Calculated properties

formula, space group, method, result
Fe3CoB4, Pm, DFT-r2SCAN, work of adhesion to sapphire(0001) by r2SCAN 1.33 J/m²
Ir3Rh5, P4/mmm, DFT-r2SCAN, work of adhesion to sapphire(0001) by r2SCAN 0.95 J/m²
L12 hafnium trialuminide, -, DFT-r2SCAN, work of adhesion to sapphire(0001) by r2SCAN 0.69 J/m²
Re2TaHf, Fm-3m, DFT-r2SCAN, work of adhesion to sapphire(0001) by r2SCAN 1.35 J/m²; energy of the interface with sapphire(0001) by r2SCAN 3.64 J/m²; wetting ratio with sapphire(0001) by r2SCAN 0.22
TiAl3-type Pd3In, I4/mmm, DFT-r2SCAN, work of adhesion to sapphire(0001) by r2SCAN 0.83 J/m²
PtRh3, I4/mmm, DFT-r2SCAN, work of adhesion to sapphire(0001) by r2SCAN 1.34 J/m²; energy of the interface with sapphire(0001) by r2SCAN 2.64 J/m²; wetting ratio with sapphire(0001) by r2SCAN 0.32
Ag4LaCa, Imm2, DFT-r2SCAN, work of adhesion to sapphire(0001) by r2SCAN 2.13 J/m²; wetting ratio with sapphire(0001) by r2SCAN 1.18